At the HSE06 on r2SCAN geometries level, an O atom (of a hydroxyl; neighbours Ga at 1.95 Å (which has 5 O), In at 2.28 Å (6 O); H at 0.964 Å; 0.96 Å from the defect) at interstitial H (charge -1; as a hydroxyl; nearest metals Ga at 2.4 Å, Zn at 2.8 Å, In at 2.9 Å, Ga at 3.0 Å and Ga at 3.2 Å) in a-InGaZnO4 (low density, 5.24 g/cc) (remark: such values missed their lab check; a learned potential made the glass; it may ionize in a larger cell; metals trap two of the electrons, and in HSE06 such forms are almost never as stable as charge +1; includes a lasting rearrangement of the glass) shows a quadrupole coupling C_Q of ¹⁷O of -7.07 MHz and a field-gradient asymmetry η of 0.82.